Calculated properties

crystal	theory	length of the Si-C bond to the dissociating ligand before dissociation [Å]	summed Wiberg-Mayer bond order to the departing ligand	relaxed force constant of the cleaved bond, before cleavage [N/m]	QTAIM charge of the leaving ligand in the reactant [e]	bond snapping energy (electronic, unrelaxed fragments) [kJ mol⁻¹]
gas-phase reaction SiMe2 → SiMe + Me	PBE0-D3(BJ)	1.896	0.97	244	-0.71	352
gas-phase reaction SiMe3F → SiMe2F + Me	PBE0-D3(BJ)	1.860	0.87	297	-0.70	435
gas-phase reaction SiMeF3 → SiF3 + Me	PBE0-D3(BJ)	1.827	0.87	335	-0.66	464